Ni5Au7AgSn3 (space group Amm2) was studied in GGA-PBEsol, where its D(E) averaged from about 0.4 eV below to about 0.4 eV above EF equals 0.640 states/eV per atom.
Within LDA, Ag4GeSe2S2 (space group P-42_1m) (remark: doubtful) is found to have a D(E) averaged from about 0.4 eV below to about 0.4 eV above EF of 0.079 states/eV per atom.
ScHf3Al12 (space group P4mm) (uniaxial strain ε = -3% along [001]) was studied in r²SCAN, where its D(E) averaged from about 0.4 eV below to about 0.4 eV above EF equals 0.283 states/eV per atom.
Within PBE+D3(BJ), Cu2Cd5 (space group P63/mmc) is found to have a D(E) averaged from about 0.4 eV below to about 0.4 eV above EF of 0.234 states/eV per atom.
CaPb9Co2 (space group P6/mmm) was studied in GGA-PBE, where its D(E) averaged from about 0.4 eV below to about 0.4 eV above EF equals 0.800 states/eV per atom, its spin polarization P close to the Fermi level equals -29.81 % and its highest spin magnetic moment among all atomic sites equals 1.061 μ_B.
ReTe2 (space group Pa-3) (+1.6% biaxial strain in the (110) plane, other dimensions held) was studied in GGA-PBE, where its D(E) averaged from about 0.4 eV below to about 0.4 eV above EF equals 0.919 states/eV per atom, its spin polarization P close to the Fermi level equals -40.20 %, its highest spin magnetic moment among all atomic sites equals 0.608 μ_B, its energy relative to the unstrained structure equals 9.478 meV/atom and its average in-plane stress (tensile positive) equals 3.909 GPa.
Within GGA-PBEsol, ZrPdNi2Si4 (space group Pm) is found to have a D(E) averaged from about 0.4 eV below to about 0.4 eV above EF of 0.423 states/eV per atom.
CoNiSi4 (space group R-3m) was studied in LDA, where its D(E) averaged from about 0.4 eV below to about 0.4 eV above EF equals 0.208 states/eV per atom.
Within rVV10, SnZnS2 (space group P4mm) (at 2 GPa) (remark: doubtful) is found to have a D(E) averaged from about 0.4 eV below to about 0.4 eV above EF of 0.204 states/eV per atom.
Within GFN1-xTB (tight binding), ordered W0.5Mo0.5S2 (space group Pm) is found to have a D(E) averaged from about 0.4 eV below to about 0.4 eV above EF of 0.335 states/eV per atom.
Within PBE+D4, AlPN2 (space group Amm2) (on the lattice of AlBN2) is found to have a D(E) averaged from about 0.4 eV below to about 0.4 eV above EF of 0.289 states/eV per atom.
Ru2IrNiSi8 (space group P2/m) (+1% biaxial strain parallel to (001)) was studied in r²SCAN, where its D(E) averaged from about 0.4 eV below to about 0.4 eV above EF equals 0.398 states/eV per atom, its energy relative to the unstrained structure equals 1.350 meV/atom and its average in-plane stress (tensile positive) equals 1.699 GPa.
Ni6Li6Zn2SnGe (space group Fmm2) was studied in LDA, where its D(E) averaged from about 0.4 eV below to about 0.4 eV above EF equals 0.557 states/eV per atom.
Hf2ZrNb3N6 (space group P3m1) (-1% biaxial strain parallel to (0001)) was studied in WC, where its D(E) averaged from about 0.4 eV below to about 0.4 eV above EF equals 0.370 states/eV per atom.
Within GGA-PBEsol, Ga3N2P (space group P3m1) (+1.2% biaxial strain parallel to (0001)) is found to have a D(E) averaged from about 0.4 eV below to about 0.4 eV above EF of 0.051 states/eV per atom, an energy relative to the unstrained structure of 2.858 meV/atom and an average in-plane stress (tensile positive) of 3.135 GPa.
B2AlSb3 (space group P3m1) was studied in PBEsol+D3(BJ), where its D(E) averaged from about 0.4 eV below to about 0.4 eV above EF equals 0.088 states/eV per atom.
Within GGA-PBE, PdCo2B (space group Pnma) is found to have a D(E) averaged from about 0.4 eV below to about 0.4 eV above EF of 0.949 states/eV per atom, a spin polarization P close to the Fermi level of -57.67 % and a highest spin magnetic moment among all atomic sites of 1.253 μ_B.
Within PW91, ordered Ta0.5Nb0.5N (space group P-6) (-3% biaxial strain parallel to (0001)) is found to have a D(E) averaged from about 0.4 eV below to about 0.4 eV above EF of 0.125 states/eV per atom.
Within GGA-PBE, HfZrN2 (space group P-6m2) is found to have a D(E) averaged from about 0.4 eV below to about 0.4 eV above EF of 0.259 states/eV per atom.
In2NP (space group P3m1) (1.5 GPa) was studied in LDA, where its D(E) averaged from about 0.4 eV below to about 0.4 eV above EF equals 0.092 states/eV per atom.
Within GGA-PBEsol, MnMoP2 (space group P-6m2) (3 GPa) is found to have a D(E) averaged from about 0.4 eV below to about 0.4 eV above EF of 0.509 states/eV per atom and a highest spin magnetic moment among all atomic sites of 1.384 μ_B.
Within GGA-PBEsol, WPO5 (space group Pnma) (remark: doubtful) is found to have a D(E) averaged from about 0.4 eV below to about 0.4 eV above EF of 0.367 states/eV per atom.
Hf2ZrNbO8 (space group P-4m2) (+2.4% (001) biaxial strain, out-of-plane dimension fixed) was studied in LDA (remark: doubtful: the average over energy may be far from the value at the Fermi level itself, and can even change the other way), where its D(E) averaged from about 0.4 eV below to about 0.4 eV above EF equals 0.252 states/eV per atom.
Within r²SCAN, Al2NAs (space group P3m1) (2 GPa) is found to have a D(E) averaged from about 0.4 eV below to about 0.4 eV above EF of 0.214 states/eV per atom.
Ba4FeNiO8 (space group Pc) (+0.75% biaxial strain in the (001) plane) was studied in GGA-PBE, where its D(E) averaged from about 0.4 eV below to about 0.4 eV above EF equals 0.348 states/eV per atom, its spin polarization P close to the Fermi level equals 39.63 %, its highest spin magnetic moment among all atomic sites equals 2.530 μ_B, its energy relative to the unstrained structure equals 0.104 meV/atom and its average in-plane stress (tensile positive) equals 0.473 GPa.
Within LDA, Mo6SbS8 (space group R-3) (+4.5% biaxial strain parallel to (0001)) is found to have a D(E) averaged from about 0.4 eV below to about 0.4 eV above EF of 0.501 states/eV per atom, an energy relative to the unstrained structure of 31.45 meV/atom and an average in-plane stress (tensile positive) of 5.729 GPa.
ZrTi3Nb2N6 (space group P4/mmm) (+4.5% uniaxial strain along [100]) was studied in WC, where its D(E) averaged from about 0.4 eV below to about 0.4 eV above EF equals 0.467 states/eV per atom.
Within GGA-PBEsol, Hf5Zr2C7 (space group I4/mmm) (-1% biaxial strain parallel to (001)) is found to have a D(E) averaged from about 0.4 eV below to about 0.4 eV above EF of 0.150 states/eV per atom, an energy relative to the unstrained structure of 4.879 meV/atom and an average in-plane stress (tensile positive) of -6.338 GPa.
TaNb2C3 (space group Cmmm) was studied in GGA-PBE, where its D(E) averaged from about 0.4 eV below to about 0.4 eV above EF equals 0.334 states/eV per atom.
Within LDA, RuCo2NiSi8 (space group Cmmm) (+2% biaxial strain parallel to (001)) is found to have a D(E) averaged from about 0.4 eV below to about 0.4 eV above EF of 0.356 states/eV per atom.
Within GGA-PBEsol, Pb6C5Ge (space group R3) is found to have a D(E) averaged from about 0.4 eV below to about 0.4 eV above EF of 0.083 states/eV per atom.
Within LDA (VWN), YAg2Al3 (space group P6/mmm) (lattice parameters set to YNi2Al3 values) is found to have a D(E) averaged from about 0.4 eV below to about 0.4 eV above EF of 0.368 states/eV per atom.